DFT results

Crystal; Symmetry; Method; Result
Pt2CuAl; Pmmm; PBEsol; "density of states within about 0.2 eV of the Fermi level 0.241 states/eV per atom; shear modulus (Hill average) 83.90 GPa; Young's modulus (Hill average) 223.4 GPa; Drude plasma energy (mean over directions) 6.276 eV; resistivity times mean free path, ρλ (mean over directions) 11.91 10⁻¹⁶ Ω m²; energy relative to the I4/mmm structure 24.89 meV/atom"
Zr3Nb2WN6; P3m1; MACE-MPA-0 (machine-learned potential); "shear modulus (Hill average) 139.3 GPa; Young's modulus (Hill average) 356.9 GPa; elastic constant C11 461.8 GPa; elastic constant C12 159.1 GPa; elastic constant C13 184.1 GPa; elastic constant C33 467.2 GPa"
SrHg3Ga; I4mm; HSE06; energy of formation -0.4 eV/atom
KCsMg2As2; P4mm; r2SCAN; "density 3.470 g/cm³; mean distance to the nearest neighbour 2.994 Å; lattice constant a 4.582 Å; lattice constant c 8.442 Å; mean distance from the Cs site to its 9 nearest neighbours 3.772 Å"